First-principles data

[DFT (PBEsol)] VSn2 in P6222, (0001) surface, 12.1 Å thin film (remark: doubtful): net magnetization = 0.13 Bohr magnetons per atom
[GAM] CeCoSb2 in P4/nmm, (101) surface, 11.8 Å film (remark: doubtful): net magnetization = 0.33 Bohr magnetons per atom
[DFT (PBEsol)] U2SbN2 in P-3m1, (11-20) surface, 3.8 Å thin film: net magnetization = 0.60 Bohr magnetons per atom
[MS-PBEl] Co8Fe4SiGe3 in Pm-3m: net magnetization = 1.45 Bohr magnetons per atom
[v2-sregTM] GdIr2Si2 in I4/mmm, (100) surface, 8.1 Å thin film (remark: not the ground state): net magnetization = 1.43 Bohr magnetons per atom
[DFT (PBEsol)] CrFeCoGa in F-43m, (110) surface, 6.0 Å thin film (remark: doubtful): net magnetization = 0.29 Bohr magnetons per atom
[WC] TiVO4 in P212121: net magnetization = 0.17 Bohr magnetons per atom
[DFT (r2SCAN)] NpAsS in P4/nmm, (100) surface, 3.8 Å thin film: net magnetization = 1.31 Bohr magnetons per atom
[r²SCAN+D3(BJ)+SOC] MgMoF6 in C2/m: net magnetization = 0.25 Bohr magnetons per atom
[DFT (PBEsol)] SrCo2Ga2, (100)-oriented film, about 10 Å thick, with cadmium in place of the outermost gallium: net magnetization = 0.13 Bohr magnetons per atom
[DFT (r2SCAN)] CoPd5Cu6Sn4 in Fmmm: net magnetization = 0.11 Bohr magnetons per atom
[DFT (PBEsol)] RuCoNi in Pmm2, (010) surface, 8.9 Å thin film: net magnetization = 0.59 Bohr magnetons per atom